Crystal, Case, Method, Remark, Core-level C 1s binding-energy shift (relative to C bonded to 3 H and C in gaseous Hf(NEt2)4) [eV]
α-cristobalite SiO2(101) with 4.9 single silanols per nm², "C atom (in a molecule with no bond to the surface; bonded to 3 H and C; one of 8 alike) of intact adsorbed Hf(NEt2)4, coverage 0.61 per nm²", HSE06 ΔSCF on r2SCAN+rVV10 geometries, "not checked against measurements; at best metastable, as a reacted form is lower", 0.24